DFT-LDA gives WRuPdSi3 (Pmm2) a DOS near EF (about ±0.4 eV) of 0.265 states/eV per atom. HSE06 hybrid DFT gives a cadmium-for-vanadium substitution (Cd_V) in rutile VO2 (1 in every 8 substituted) (remark: doubtful: the average over energy may be far from the value at the Fermi level itself, and can even change the other way) a DOS near EF (about ±0.4 eV) of 0.043 states/eV per atom. GGA-PBEsol predicts that cubic VCrFeSi (F-43m, #216) has a DOS near EF (about ±0.4 eV) of 0.837 states/eV per atom, an electron spin polarization in an energy window around EF of -38.52 % and a maximum spin magnetic moment on a single atom of 0.677 μ_B. r2SCAN meta-GGA gives orthorhombic Co3Ni3GeSi5 (Pmm2, #25) a DOS near EF (about ±0.4 eV) of 0.290 states/eV per atom, an electron spin polarization in an energy window around EF of -32.63 % and a maximum spin magnetic moment on a single atom of 0.693 μ_B. r2SCAN meta-GGA gives Li substituting for Ni in NiAl2O4 (I41/amd) (1 in 4) (remark: doubtful: the cells may differ in a second way, such as a distortion that only some of them made, so their differences needn't come from the stated change) a DOS near EF (about ±0.4 eV) of 0.144 states/eV per atom and a maximum spin magnetic moment on a single atom of 1.893 μ_B. MS1 predicts that a neutral zinc vacancy defect (Vac_Zn) (site 3 of 3) in orthorhombic Sr5Zn6 (Cmmm, #65) (periodic cell with 33 atoms) has a DOS near EF (about ±0.4 eV) of 0.823 states/eV per atom. MS0 gives HfCo2NiSi5 (P3m1) a DOS near EF (about ±0.4 eV) of 0.354 states/eV per atom. r2SCAN+SOC predicts that a zirconium-for-tantalum substitution (Zr_Ta) in trigonal Ti3TaIn2C2 (P3m1, #156) (1 in every 4 substituted) has a DOS near EF (about ±0.4 eV) of 0.360 states/eV per atom. r2SCAN meta-GGA predicts that a silicon-for-nickel substitution (Si_Ni) (site 1 of 2) in T′-La4Ni3O8 (1 in every 6 substituted) has a DOS near EF (about ±0.4 eV) of 0.093 states/eV per atom, an electron spin polarization in an energy window around EF of -0.11 %, a net spin magnetization integrated over the cell of 5.435 μ_B and a maximum spin magnetic moment on a single atom of 1.292 μ_B. GGA-PBEsol predicts that hexagonal HfNbN2 (P-6m2, #187) has a DOS near EF (about ±0.4 eV) of 0.305 states/eV per atom. MS-PBEl predicts that a neutral palladium vacancy defect (Vac_Pd) in cubic TiPdNiSn (F-43m, #216) (periodic cell with 32 atoms) has a DOS near EF (about ±0.4 eV) of 0.608 states/eV per atom. HSE06 hybrid DFT predicts that HfTiZr2Co2Si4 (C222) has a DOS near EF (about ±0.4 eV) of 0.401 states/eV per atom, an electron spin polarization in an energy window around EF of 27.57 %, a maximum spin magnetic moment on a single atom of 1.869 μ_B and a ΔH_mix relative to HfZrCoSi2 (I-4m2) and TiZrCoSi2 (I-4m2) of 8.012 meV/atom.